Computed values

Within r²SCAN, aluminum incorporated on the zinc sublattice (Al_Zn) (next to 10 Zn) in HfMgZn11 [P-1] (1 in 22) is found to have a substitution energy E_sub of 0.15 eV.